Simulation summary

SrSi2 (space group Pnma) was studied in r²SCAN+rVV10, where its modulus of elasticity in shear equals 26 GPa and its elastic modulus (E) equals 65 GPa.
ZrCl (space group R-3m) was studied in r²SCAN+D4, where its modulus of elasticity in shear equals 15 GPa and its elastic modulus (E) equals 40 GPa.
Within r²SCAN+rVV10, Ta5VC6 (space group C2/m) is found to have a modulus of elasticity in shear of 228 GPa and an elastic modulus (E) of 553 GPa.
Nb2BeSi (space group Amm2) was studied in r²SCAN, where its modulus of elasticity in shear equals 136 GPa and its elastic modulus (E) equals 330 GPa.
Co2Cu3 (space group R-3m) was studied in r²SCAN, where its modulus of elasticity in shear equals 71 GPa and its elastic modulus (E) equals 187 GPa.
Within GGA-PBEsol, Hf3SiN2 (space group P63/mmc) is found to have a modulus of elasticity in shear of 122 GPa and an elastic modulus (E) of 308 GPa.
Within r²SCAN, NbFe7Co24 (space group Pm-3m) is found to have a modulus of elasticity in shear of 69 GPa and an elastic modulus (E) of 187 GPa.
Nb2Cr2C3 (space group Cmcm) was studied in r²SCAN, where its modulus of elasticity in shear equals 123 GPa and its elastic modulus (E) equals 311 GPa.